First-principles data

When the reaction O-H* + AlCl3 → O-AlCl2* + HCl on methylated amorphous SiO2 (a model of SiOCH), with 2.8 Si-CH3 and 1.4 OH per nm² (1.45 nm² cell, gas at 10 Pa) is calculated with transition-state theory on rev-vdW-DF2//r²SCAN+rVV10 (remark: not checked against measurements; one patch of a glass that a learned potential made; the slab may have a lower form), the kB T² d ln k_des/dT for the gaseous product at 250 °C is 0.37 eV and the log10 k in s⁻¹ for the product desorption step at 250 °C is 12.0.

We ran r2SCAN on substitutional nitrogen on the oxygen site in C-type O3Y2 (charge -1, C1 symmetry, local vibrational mode: the only one) (remark: its lab check passed, but had no case like this) and found that its harmonic vibrational wavenumber is 657 cm⁻¹ and its harmonic vibrational frequency with the defect's ¹⁴N replaced by ¹⁵N is 642 cm⁻¹.

When an isolated Li⁰–Br⁰ atom pair (collision: head-on, energy: CM frame, electronic state: lowest found) is calculated with scalar-relativistic CCSD(T) (remark: not checked against measurements), the distance of closest approach r0 at E = 1000 eV is 0.2847 Å.

We ran r²SCAN (VASP) on substitutional S on the Sb site at the (111) intrinsic stacking fault in InSb (F-43m) (charge state +1) (remark: not checked against measurements; the reference site may not be converged; uncertain by about 0.005 eV from the potential step across the fault) and found that its dopant segregation energy at the site closest to the fault plane, taken from the side of the polar fault with the lower dopant energy, negative values meaning segregation is favored is -0.016 eV.